orthorhombic hafnium titanium nitride (HfTiN) [Cmmm], neutral Ti antisite on the Hf site, 24-atom cell, from the pure elements | SevenNet-l3i5 (machine-learned potential) | ΔEf 0.0 eV
Al2PAs [R3m], (11-20) surface, 7.9 Å film | r2SCAN meta-GGA | surface formation energy 0.9 J/m²
monoclinic Sb2SeTe2(010) slab [Cm], 8.4 Å film | GGA-PBE | E_vac − E_VBM 4.9 eV
tetragonal Al2PN [P-4m2] | PET-OMat-S (machine-learned potential) | Voigt–Reuss–Hill shear modulus 68.97 GPa | Young's modulus E in the Hill approximation 173.7 GPa | formation energy referenced to the F-43m phases of AlN and AlP 273.6 meV atom⁻¹ | Poisson's ratio νH in the Hill approximation 0.259 | longitudinal wave speed cL in a polycrystal 8.812 km s⁻¹ | aggregate shear-wave velocity VS 5.027 km s⁻¹